Simulation summary

At the rev-vdW-DF2 level, a 2D slab of Cu2MoCl6 (R-3) (2 layers) shows an energy of cleavage of 0.28 J/m^2. At the HSE06@PBE level, a sheet of As4S3Te3 (Cm) (1 layer) (remark: doubtful) shows a CBM depth below vacuum of 4.86 eV. At the AM05 level, ZrTiVN3 (P3m1) shows a DOS within ~0.4 eV of EF of 0.558 states/eV per atom. At the HSE06 level, a SrSnS2(1 0 0) slab (P2_1/m) (4.2 Å film) shows an ionization potential (IP) of 4.84 eV. According to MEAM (force field), MnCo2 (Cmcm) has an isotropic shear modulus μ (Hill approximation) of 64.89 GPa, a Young's modulus E in the Hill approximation of 174.1 GPa, a VRH Poisson's ratio of 0.342, an aggregate compressional wave velocity VP of 5.632 km/s, a transverse wave speed cT in a polycrystalline solid of 2.762 km/s and a Debye temperature (elastic) of 412.2 K. According to r2SCAN, Ta replacing Al (Ta(Al)) in purple gold (AuAl2) (1 in 32) (remark: doubtful) has a DOS within ~0.4 eV of EF of 0.321 states/eV per atom. According to rVV10, PtSn2V2Se10 (Cm) (remark: doubtful) has a formation enthalpy of -0.39 eV/atom. At the HSE06 level, Ge substituting for Si (site 4 of 6) in Si11C (P-4m2) (1 in 44) shows a ΔE_sub of 0.11 eV. According to r2SCAN+D3(BJ)-ATM, a 2D slab of CuB2C8N8 (C2/m) (1 layer) has a CBM depth below vacuum of 7.40 eV. At the LDA level, Ge replacing B (Ge(B)) (site 2 of 2) in AlB2P3 (P6_3mc) (1 in 16) (remark: doubtful: it includes the strain energy of another functional's geometry) shows a ΔE_sub of 1.55 eV. According to HISS, a neutral Ge vacancy (5-fold site) in La2Zn4SnGe3 (P-4m2) (30-atom cell) has a DOS within ~0.4 eV of EF of 0.218 states/eV per atom. According to PBEsol, MgLa2MnC (P4/mmm) has a DOS within ~0.4 eV of EF of 0.816 states/eV per atom, a spin polarization ratio near the Fermi energy of -28.78 % and a maximum local spin moment of 1.857 μB. According to r2SCAN+D3(BJ)-ATM, an Au3Sn2Sb(1 0 0) slab (C2/c) (10.2 Å film) has a DOS within ~0.2 eV of EF of 0.291 states/eV per atom. At the r2SCAN level, the (010) surface of Ga2SSeTe (Cc) (6.9 Å film) shows a mean nearest-neighbour (NN) spacing of 2.341 angstrom, a distance between the top and bottom atomic planes of the slab of 6.929 angstrom and a smallest interatomic separation of 2.096 angstrom. At the PET-OMat-S (machine-learned potential) level, Ca2MgAg4Al3 (P-4m2) shows a bulk modulus K of 54 GPa. At the PBEsol level, Sb replacing Sn (Sb(Sn)) in Zr6IrSn2 (P-62m) (1 in 6) shows a ΔE_sub of -0.58 eV.